Simulation summary

Task: estimate the DFT-r2SCAN result for Sr2RuTaO6 in No. 12.
Answer: absolute value of the nuclear quadrupole coupling constant of ruthenium 97.7 MHz, highest-frequency Ru NQR line 28.4 MHz, V_zz(Ta) -1.95 ×10²¹ V/m², asymmetry parameter η of the Ta EFG tensor 0.34, absolute value of the nuclear quadrupole coupling constant of tantalum 149 MHz and highest-frequency Ta NQR line 31.6 MHz

Q: What does r²SCAN+rVV10 give for LiScIn2Br6 in No. 14?
A: The absolute value of the nuclear quadrupole coupling constant of scandium is 0.953 MHz, the highest-frequency Sc NQR line is 0.183 MHz, the V_zz(In) is -1.58 ×10²¹ V/m², the asymmetry parameter η of the In EFG tensor is 0.63, the absolute value of the nuclear quadrupole coupling constant of indium is 29.6 MHz and the highest-frequency In NQR line is 4.77 MHz.

Q: What does DFT-r2SCAN give for ZrPdCu2 in No. 63?
A: The absolute value of the nuclear quadrupole coupling constant of palladium is 330 MHz, the highest-frequency Pd NQR line is 98.8 MHz, the V_zz(Cu) is 0.91 ×10²¹ V/m², the asymmetry parameter η of the Cu EFG tensor is 0.86, the absolute value of the nuclear quadrupole coupling constant of copper is 4.85 MHz and the highest-frequency Cu NQR line is 2.71 MHz.

Task: estimate the DFT-r2SCAN result for SrPt12B6 in No. 166.
Answer: absolute value of the nuclear quadrupole coupling constant of boron 1.74 MHz and highest-frequency B NQR line 0.869 MHz

Task: estimate the DFT-r2SCAN result for Li3Mg2RuO6 in No. 12.
Answer: absolute value of the nuclear quadrupole coupling constant of ruthenium 8.12 MHz and highest-frequency Ru NQR line 2.24 MHz

Q: What does DFT-r2SCAN give for Mg2ZrIn5 in No. 139?
A: The absolute value of the nuclear quadrupole coupling constant of zirconium is 7.76 MHz and the highest-frequency Zr NQR line is 2.33 MHz.

Task: estimate the r²SCAN+rVV10 result for RbNa2Sn2Cl7 in No. 44.
Answer: absolute value of the nuclear quadrupole coupling constant of sodium 1.13 MHz, highest-frequency Na NQR line 0.613 MHz, V_zz(Sn) -7.99 ×10²¹ V/m² and asymmetry parameter η of the Sn EFG tensor 0.06

Q: What does DFT-r2SCAN give for Pd8ZnAs2 in No. 8?
A: The absolute value of the nuclear quadrupole coupling constant of arsenic is 32.3 MHz and the highest-frequency As NQR line is 17.8 MHz.

Q: What does DFT-r2SCAN give for Ca2ScHfO6 in No. 14?
A: The absolute value of the nuclear quadrupole coupling constant of scandium is 5.25 MHz, the highest-frequency Sc NQR line is 1.02 MHz, the V_zz(Hf) is 5.85 ×10²¹ V/m², the asymmetry parameter η of the Hf EFG tensor is 0.49, the absolute value of the nuclear quadrupole coupling constant of hafnium is 477 MHz and the highest-frequency Hf NQR line is 99.7 MHz.

Q: What does DFT-r2SCAN give for CaSc2Rh3 in P4/mmm?
A: The absolute value of the nuclear quadrupole coupling constant of scandium is 2.01 MHz and the highest-frequency Sc NQR line is 0.431 MHz.

Q: What does r²SCAN+rVV10 give for TiAs2Te6 in No. 12?
A: The absolute value of the nuclear quadrupole coupling constant of arsenic is 37.5 MHz and the highest-frequency As NQR line is 18.9 MHz.

Task: estimate the DFT-r2SCAN result for perite (PbBiO2Cl).
Answer: absolute value of the nuclear quadrupole coupling constant of chlorine 0.996 MHz and highest-frequency Cl NQR line 0.500 MHz

Task: estimate the r²SCAN+U result for KU(BO3)2 in No. 148.
Answer: absolute value of the nuclear quadrupole coupling constant of boron 2.59 MHz, highest-frequency B NQR line 1.29 MHz, V_zz(O) 5.35 ×10²¹ V/m², asymmetry parameter η of the O EFG tensor 0.99, absolute value of the nuclear quadrupole coupling constant of oxygen 3.31 MHz and highest-frequency O NQR line 0.878 MHz

Task: estimate the DFT-r2SCAN result for Mg2RuGe in No. 194.
Answer: absolute value of the nuclear quadrupole coupling constant of ruthenium 43.8 MHz, highest-frequency Ru NQR line 13.2 MHz, V_zz(Ge) 17.7 ×10²¹ V/m², asymmetry parameter η of the Ge EFG tensor 0.00, absolute value of the nuclear quadrupole coupling constant of germanium 84.1 MHz and highest-frequency Ge NQR line 14.0 MHz

Q: What does DFT-r2SCAN give for Ra3MgTaNbO9 in No. 156?
A: The absolute value of the nuclear quadrupole coupling constant of tantalum is 205 MHz, the highest-frequency Ta NQR line is 43.8 MHz, the V_zz(Nb) is 1.05 ×10²¹ V/m², the asymmetry parameter η of the Nb EFG tensor is 0.00, the absolute value of the nuclear quadrupole coupling constant of niobium is 8.12 MHz and the highest-frequency Nb NQR line is 1.35 MHz.

Task: estimate the DFT-r2SCAN result for Sr2Pd4ZnAs3 in No. 115.
Answer: absolute value of the nuclear quadrupole coupling constant of zinc 7.40 MHz and highest-frequency Zn NQR line 2.22 MHz

Q: What does r²SCAN+U give for K2CoF6 in Fm-3m?
A: The absolute value of the nuclear quadrupole coupling constant of cobalt is 150 MHz, the highest-frequency Co NQR line is 32.2 MHz, the V_zz(F) is 17.5 ×10²¹ V/m² and the asymmetry parameter η of the F EFG tensor is 0.15.

Task: estimate the DFT-r2SCAN result for La2Rh5Ga2Sn in No. 127.
Answer: absolute value of the nuclear quadrupole coupling constant of gallium 20.4 MHz, highest-frequency Ga NQR line 10.2 MHz, V_zz(Sn) 8.53 ×10²¹ V/m² and asymmetry parameter η of the Sn EFG tensor 0.00

Q: What does DFT-r2SCAN give for BaCoNiGe2 in No. 119?
A: The absolute value of the nuclear quadrupole coupling constant of cobalt is 12.7 MHz, the highest-frequency Co NQR line is 2.73 MHz, the V_zz(Ni) is -0.37 ×10²¹ V/m², the asymmetry parameter η of the Ni EFG tensor is 0.15, the absolute value of the nuclear quadrupole coupling constant of nickel is 1.45 MHz and the highest-frequency Ni NQR line is 0.727 MHz.

Task: estimate the DFT-r2SCAN result for InVO4 (indium vanadate) in No. 30.
Answer: absolute value of the nuclear quadrupole coupling constant of vanadium 9.67 MHz and highest-frequency V NQR line 1.96 MHz

Q: What does DFT-r2SCAN give for CsLiMnS2 in No. 119?
A: The absolute value of the nuclear quadrupole coupling constant of lithium is 0.018 MHz, the highest-frequency Li NQR line is 0.009 MHz, the V_zz(Mn) is 3.03 ×10²¹ V/m², the asymmetry parameter η of the Mn EFG tensor is 0.00, the absolute value of the nuclear quadrupole coupling constant of manganese is 24.2 MHz and the highest-frequency Mn NQR line is 7.25 MHz.

Task: estimate the r²SCAN+rVV10 result for Rb2MnSiTe4 in No. 121.
Answer: absolute value of the nuclear quadrupole coupling constant of manganese 18.3 MHz, highest-frequency Mn NQR line 5.48 MHz, V_zz(Si) -0.145 ×10²¹ V/m², asymmetry parameter η of the Si EFG tensor 0.00, V_zz(Te) 46.8 ×10²¹ V/m² and asymmetry parameter η of the Te EFG tensor 0.34

Task: estimate the r²SCAN+rVV10 result for CaGaSb in No. 62.
Answer: absolute value of the nuclear quadrupole coupling constant of gallium 18.9 MHz, highest-frequency Ga NQR line 9.71 MHz, V_zz(Sb) -18.8 ×10²¹ V/m², asymmetry parameter η of the Sb EFG tensor 0.29, absolute value of the nuclear quadrupole coupling constant of antimony 247 MHz and highest-frequency Sb NQR line 72.8 MHz

Q: What does DFT-r2SCAN give for ScMgIrPd in P4mm?
A: The absolute value of the nuclear quadrupole coupling constant of magnesium is 0.977 MHz, the highest-frequency Mg NQR line is 0.293 MHz, the V_zz(Pd) is -4.62 ×10²¹ V/m², the asymmetry parameter η of the Pd EFG tensor is 0.00, the absolute value of the nuclear quadrupole coupling constant of palladium is 73.8 MHz and the highest-frequency Pd NQR line is 22.1 MHz.

Q: What does DFT-r2SCAN give for Bi2TiO5 in No. 63?
A: The absolute value of the nuclear quadrupole coupling constant of titanium is 17.9 MHz and the highest-frequency Ti NQR line is 3.83 MHz.

Q: What does DFT-r2SCAN give for RuAsPo in No. 14?
A: The absolute value of the nuclear quadrupole coupling constant of arsenic is 140 MHz, the highest-frequency As NQR line is 78.2 MHz, the V_zz(Po) is 26.7 ×10²¹ V/m² and the asymmetry parameter η of the Po EFG tensor is 0.36.

Task: estimate the r²SCAN+U result for Ba2Co(SeO3)2Cl2 in Pnnm.
Answer: absolute value of the nuclear quadrupole coupling constant of chlorine 11.9 MHz and highest-frequency Cl NQR line 6.35 MHz

Q: What does DFT-r2SCAN give for Ca2MgAu2 in No. 127?
A: The absolute value of the nuclear quadrupole coupling constant of magnesium is 5.61 MHz and the highest-frequency Mg NQR line is 1.68 MHz.

Task: estimate the r²SCAN+rVV10 result for CsBaPSe4 in No. 11.
Answer: absolute value of the nuclear quadrupole coupling constant of barium 36.1 MHz, highest-frequency Ba NQR line 18.5 MHz, V_zz(P) 1.29 ×10²¹ V/m² and asymmetry parameter η of the P EFG tensor 0.23

Task: estimate the DFT-r2SCAN result for BaCuGa2Si in No. 44.
Answer: absolute value of the nuclear quadrupole coupling constant of copper 13.8 MHz, highest-frequency Cu NQR line 7.55 MHz, V_zz(Si) -2.41 ×10²¹ V/m² and asymmetry parameter η of the Si EFG tensor 0.40

Q: What does r²SCAN+rVV10 give for SrCaCuTe3 in No. 63?
A: The absolute value of the nuclear quadrupole coupling constant of calcium is 0.278 MHz, the highest-frequency Ca NQR line is 0.059 MHz, the V_zz(Cu) is -0.47 ×10²¹ V/m², the asymmetry parameter η of the Cu EFG tensor is 0.76, the absolute value of the nuclear quadrupole coupling constant of copper is 2.50 MHz and the highest-frequency Cu NQR line is 1.37 MHz.

Q: What does r²SCAN+U+rVV10 give for CsCoRhCl6 in No. 5?
A: The absolute value of the nuclear quadrupole coupling constant of cobalt is 85.7 MHz, the highest-frequency Co NQR line is 18.4 MHz, the V_zz(Rh) is 1.03 ×10²¹ V/m² and the asymmetry parameter η of the Rh EFG tensor is 0.16.